First-principles data

Task: estimate the optB88-vdW//rev-vdW-DF2 result for SiIN(C(CH3)(NCH3))(CH3) adsorbed on Ni/Si-terminated NiSi(111) (remark: the same calculation in rev-vdW-DF2 missed its lab check).
Answer: formation energy with gas-phase CH4, NH3, SiH4, HI and H2 molecules as reference 1.19 eV

Q: What does RPBE//rev-vdW-DF2 give for Zr(CH3)2 adsorbed on Si-terminated ZrSi2(021) (axes c < a < b) (remark: the same calculation in rev-vdW-DF2 missed its lab check)?
A: The reaction energy of formation from solid zirconium, gaseous CH4 and gaseous H2 is 0.73 eV.

Task: estimate the HSE06 result for an interstitial O2 molecule in amorphous InGaZnO4 of low density (5.24 g/cm³) (at a site beside a void where it rests at charge 0 as a triplet O2 molecule, with O bonded to no metal, and O bonded to no metal, Fermi level at the conduction band minimum, against O2 gas) (remark: a learned potential made the glass; not checked against measurements, and a related check on crystals missed; without dispersion; one site in one model; includes a lasting rearrangement of the glass).
Answer: E_f (q = -1) -0.32 eV and E_f (q = -2) -0.34 eV

Task: estimate the HISS result for an O vacancy near the interface of amorphous HfO2 on amorphous InGa3Zn2O8 (1.0 Å into the amorphous HfO2 from interface 1, at a site bonded to 3 Hf, Fermi level at the VBM of amorphous InGa3Zn2O8, against O2 molecules) (remark: one site in one model; includes a wider rearrangement of the stack; a lower structure may be missing; not checked against measurements).
Answer: E_f (q = +2) -3.88 eV

Task: estimate the HSE06 result for a single F-for-O substitution in an amorphous oxide with cation composition In:Ga:Zn = 4:1:1 (at an O site originally bonded to In at 2.07 Å, In at 2.10 Å, In at 2.23 Å, Fermi level at the conduction band minimum, against ½F2 and ½O2) (remark: a learned potential made the glass; not checked against measurements; one site in one model).
Answer: E_f (q = +1) -1.75 eV

Q: What does RPBE//rev-vdW-DF2 give for Ir(CO)3 on the (211) surface of iridium (remark: the same calculation in rev-vdW-DF2 missed its lab check)?
A: The formation energy relative to Ir(s), CH4(g), H2O(g) and H2(g) is 3.55 eV.

Task: estimate the RPBE//rev-vdW-DF2 result for atomic C adsorbed on Mo(111) (remark: the same calculation in rev-vdW-DF2 missed its lab check).
Answer: formation energy w.r.t. CH4(g) + H2(g) 1.49 eV

Q: What does r2SCAN+rVV10//rev-vdW-DF2 give for Mo(CH3C(CH2)(CH3)N)((CH3)3CN) adsorbed on Si-terminated hexagonal MoSi2(10-11) (remark: the same calculation in rev-vdW-DF2 missed its lab check)?
A: The formation energy relative to Mo(s), CH4(g), NH3(g) and H2(g) is 5.17 eV.